At the r²SCAN+rVV10 level, R-3m CuInO2(01-12) on an I-42d AgAlS2(110) substrate shows an ideal work of separation (W_sep) of 0.920 J/m², a minimum atom–atom distance between film and substrate of 1.80 Å and an interfacial dipole shift of -1.07 eV.

At the r²SCAN+rVV10 level, Pbam Y4C5(110) on P-62m Pd2Ge(10-10) shows an ideal work of separation (W_sep) of 2.68 J/m², a minimum atom–atom distance between film and substrate of 2.14 Å and a work function of Y4C5 minus that of Pd2Ge of -0.874 eV.

According to r²SCAN+rVV10, P63/mmc Hf(0001) on an I-42m Cu2CdSiTe4(103) substrate (remark: this method failed a lab check: work of separation) has an ideal work of separation (W_sep) of 2.52 J/m².

At the r²SCAN+rVV10 level, I-42d CuBSe2(103) on a P63/mmc MoS2(0001) substrate shows an ideal work of separation (W_sep) of 0.296 J/m², a minimum atom–atom distance between film and substrate of 2.30 Å and an interfacial dipole shift of 0.298 eV.